DFT results

## [TeO2(C2H3O2)(OH)3]²⁻(aq), octahedral, singlet, ligand bound by 1 carboxyl O; ligand, in any protonation state: acetate
ωB97M-V/SMD//B3LYP-D4 with no outer waters results
Te-O(carboxyl) bond order (Wiberg): 0.24
Te–O(oxo) Wiberg bond order: 0.90
WBI_min(Te–OH): 0.52
WBI_max(Te–OH): 0.58